IrNi3CuAl5(110) in P4mm, 8.2 Å film by DFT-PBEsol -> work function Φ 4.85 eV
Pd3AuBi2Sb6 in R-3, P_Bi, 1 in 8 by r²SCAN+SOC (remark: doubtful: it includes the strain energy of another functional's geometry) -> substitution energy 0.06 eV
Ti5Re2Mo in Pmm2 by DFT (r2SCAN) -> polycrystalline transverse sound velocity 2.819 km s⁻¹, ΘD (elastic) 373.0 K
Co3Pt in I4/mmm by DFT-PBEsol -> volume 11.7 Å³/atom
LuHCl, two-dimensional (2D) nanosheet by hybrid DFT (HSE06) -> calculated largest eigenvalue gap in the neighborhood of the Fermi level 3.074 eV, calculated E_gap (HOMO-LUMO) 0.000 eV
lead titanate (PbTiO3) in C2/m, (010) slab, 3.8 Å film by hybrid DFT (HSE06) -> E_vac − E_CBM 1.95 eV
Ta5Cr in Cmmm by SevenNet-l3i5 (machine-learned potential) -> min. optical phonon freq. at Γ (imag. as negative) 68.52 cm-1
TiCu2Al in Fm-3m, Mn substituting for Ti, 1 in 8 by r²SCAN+rVV10 (remark: doubtful: it includes the strain energy of another functional's geometry) -> substitution energy 0.61 eV
MgZn2N2 in P-3m1, (10-11) surface, 7.7 Å film by HSEsol (remark: doubtful: it includes the strain energy of another functional's geometry) -> specific surface energy 1.21 J m⁻²
Al3BAsP3 in Cm by DFT-PBEsol -> polycrystalline P-wave velocity 7.586 km s⁻¹, polycrystalline transverse sound velocity 4.332 km s⁻¹, ΘD (elastic) 540.3 K
Rh2Pd7 in P-31m, V_Rh⁰, 27-atom cell by HISS -> density of states N(E) averaged over approximately EF ± 0.4 eV 0.917 states/eV per atom
Zr4Ru in I4/m, V_Zr⁰, 25-atom cell by PBEsol+DMFT -> maximum dynamically screened moment of a d shell in the paramagnetic state 0.090 Bohr magnetons, largest unscreened (instantaneous) d-shell local moment 1.490 Bohr magnetons
Si5C in P2/m, V_Si⁰ (site 1 of 5), 24-atom cell by TM -> density of states N(E) averaged over approximately EF ± 0.4 eV 0.156 states/eV per atom
CrTi2NbN4 in R3m by hybrid DFT (HSE06) -> largest on-site spin moment 2.533 Bohr magnetons
In4PAs2Sb in P1 by hybrid DFT (HSE06) -> calculated largest eigenvalue gap in the neighborhood of the Fermi level 0.238 eV, calculated E_gap (HOMO-LUMO) 0.238 eV
FeCoPd2P2 in P-4m2 by DFT-PBEsol -> density of states N(E) averaged over approximately EF ± 0.4 eV 0.610 states/eV per atom, Hill shear modulus 70.67 GPa, E_VRH 190.8 GPa, second-order elastic constant C11 294.7 GPa, second-order elastic constant C12 155.8 GPa, second-order elastic constant C13 156.7 GPa
VRh, thin film exposing the (001) face, about 13 Å thick (on the ordered crystal's own axes), with Ir for the outermost Rh by DFT-PBEsol -> density of states N(E) averaged over approximately EF ± 0.2 eV 1.016 states/eV per atom
Mg2Zr3O8 in C2/m by hybrid DFT (HSE06) -> calculated largest eigenvalue gap in the neighborhood of the Fermi level 5.465 eV, calculated E_gap (HOMO-LUMO) 5.465 eV
TiSn2TaS8 in P2/m, two-dimensional (2D) nanosheet, 3 layers by optPBE-vdW (remark: doubtful: the cells may differ in a second way, such as a distortion that only some of them made, so their differences needn't come from the stated change) -> density of states N(E) averaged over approximately EF ± 0.2 eV 0.193 states/eV per atom
strontium zirconate (SrZrO3) in C2/c, (010) slab, 10.0 Å film by MS-B86bl (remark: doubtful: it includes the strain energy of another functional's geometry) -> specific surface energy 1.02 J m⁻²
Ta3W3Mo(11-20) in R3m, 11.3 Å film by DFT-PBEsol -> density of states N(E) averaged over approximately EF ± 0.2 eV 0.722 states/eV per atom
Co5Al(10-10) in P-62m, 7.4 Å film by hybrid DFT (HSE06) (remark: doubtful: the cells may be in different spin or electronic states, so their differences needn't come from the stated change) -> work function Φ 4.40 eV
Cu2InAlS4 in I-42m, (100) surface, 5.4 Å film by hybrid DFT (HSE06) -> VBM depth below vacuum 5.70 eV
Sr3In4Ge2(010) in C2/m, 6.9 Å film by DFT (r2SCAN) -> density of states N(E) averaged over approximately EF ± 0.2 eV 0.434 states/eV per atom
HfTiN2 in R-3m, neutral Hf-on-Ti antisite, 28-atom cell by hybrid DFT (HSE06) -> density of states N(E) averaged over approximately EF ± 0.4 eV 0.312 states/eV per atom
sodium sulfite (Na2SO3) in P-3, Na_S⁰, 36-atom cell by r²SCAN+rVV10 -> net spin magnetic moment per cell 3 Bohr magnetons, largest on-site spin moment 0.962 Bohr magnetons
NbFe2Pd in P4/mmm by DFT-PBEsol -> density of states N(E) averaged over approximately EF ± 0.4 eV 0.833 states/eV per atom, DOS spin polarization near EF -61.68 %, largest on-site spin moment 1.743 Bohr magnetons
Mo2Te3Se, two-dimensional (2D) nanosheet by DFT (LDA) (remark: doubtful) -> E_vac − E_CBM 3.92 eV
MgCdZn2Si2O8 in Pm by WC (remark: doubtful: it includes the strain energy of another functional's geometry) -> E_form -2.07 eV per atom
Ca3LaPd4 in P4/mmm, Y substituting for Ca (next to 6 Ca and 8 Pd), 1 in 12 by DFT-PBEsol -> density of states N(E) averaged over approximately EF ± 0.4 eV 0.405 states/eV per atom
VPd3 in Pm-3m, Y_V, 1 in 8 by SOGGA -> density of states N(E) averaged over approximately EF ± 0.4 eV 0.892 states/eV per atom, DOS spin polarization near EF 68.22 %, net spin magnetic moment per cell 7.215 Bohr magnetons, largest on-site spin moment 1.307 Bohr magnetons
TaPt(110) in P4/nmm, 9.4 Å film by r²SCAN+D3(BJ) -> work function Φ 4.73 eV